Simulation summary

r2SCAN+U shifted to the HSE06 gap gives CrMnLi₂O₄ (C2/c, monoclinic) a refractive index n for 589 nm light polarised normal to (001) of 2.01, a n_b(589 nm) of 2.14 and a refractive index n along [100] at λ = 589 nm of 2.18.

r2SCAN+U+rVV10 shifted to the HSE06 gap gives FeAgKCl₅ (C2/c, monoclinic) a n_c(589 nm) of 1.67, an index of refraction for 589 nm light polarized perpendicular to the bc-plane of 1.92 and a principal refractive index at 589 nm approximately along b* of 2.11.

r2SCAN+rVV10 shifted to the HSE06 gap predicts that C₁₅H₂₂N₂ (P2₁, monoclinic) has a n_c(589 nm) of 1.69, an index of refraction for 589 nm light polarized perpendicular to the bc-plane of 1.73 and a n_b(589 nm) of 1.73.

r2SCAN+U+rVV10 shifted to the HSE06 gap predicts that C₄H₈MnN₂O₆ (C2/c, monoclinic) has an index of refraction at 589 nm along a principal axis tilted 20° from a of 1.47, a n_b(589 nm) of 1.64 and a refractive index at 589 nm at 45° to the c axis of 1.71.